Calculated properties

Task: estimate the r2SCAN result for orthorhombic FeAl2 (space group Fddd, No. 70).
Answer: cell parameter a 4.593 Å, cell length b 7.693 Å, c lattice constant 8.517 Å, density ρ 4.848 g/cc, mean nearest-neighbour (NN) spacing 2.489 Å and average distance between Al and its 10 nearest neighbours 2.570 Å

Q: What does HSE06 give for cubic ZrAgIn (space group F-43m, No. 216)?
A: The cell parameter a is 6.467 Å, the density ρ is 7.709 g/cc, the mean nearest-neighbour (NN) spacing is 2.800 Å and the average distance between Zr and its 4 nearest neighbours is 2.800 Å.